Q: What does DFT (PBEsol) give for an adsorbed magnesium cluster of 5 atoms on clean distorted cubic TaN(100) (most stable isomer lying flat on the surface) (remark: a soft, vacancy-free slab, unlike the real crystal)?
A: The shortest Mg-Mg internuclear distance in the cluster is 3.03 Å, the shortest adsorbate–N(surface) distance is 2.15 Å, the sum of the Hirshfeld spin moments of the cluster atoms is 0.0 μ_B and the cluster adhesion energy referenced to the unrelaxed gas-phase cluster in its supported shape (positive means bound) is 7.37 eV.

Q: What does r2SCAN+rVV10 give for a 3-atom Mg cluster on W(110) (lowest heaped or upright form) (remark: the program warned about an electronic state)?
A: The shortest Mg-Mg internuclear distance in the cluster is 2.99 Å, the shortest adsorbate–W(surface) distance is 2.82 Å, the net Bader charge of the cluster is 1.28 e, the sum of the Hirshfeld spin moments of the cluster atoms is 0.0 μ_B and the cluster adhesion energy referenced to the unrelaxed gas-phase cluster in its supported shape (positive means bound) is 3.17 eV.

Q: What does r2SCAN+rVV10 give for an adsorbed magnesium cluster of 4 atoms on clean α-Al$_{2}$O$_{3}$(0001) (most stable isomer lying flat on the surface) (remark: the flat form isn't level)?
A: The shortest Mg-Mg internuclear distance in the cluster is 2.99 Å, the shortest adsorbate–O(surface) distance is 2.01 Å, the sum of the Hirshfeld spin moments of the cluster atoms is 0.3 μ_B and the cluster adhesion energy referenced to the unrelaxed gas-phase cluster in its supported shape (positive means bound) is 6.58 eV.

Task: estimate the r2SCAN+rVV10 result for Mg2 cluster adsorbed on Si(111) with 1 ML H (H to top Si atom ratio of 1:1) (most stable isomer lying flat on the surface).
Answer: shortest Mg-Mg internuclear distance in the cluster 3.34 Å, shortest adsorbate–H(surface) distance 2.95 Å, net Bader charge of the cluster 0.25 e, sum of the Hirshfeld spin moments of the cluster atoms 0.0 μ_B and cluster adhesion energy referenced to the unrelaxed gas-phase cluster in its supported shape (positive means bound) 0.30 eV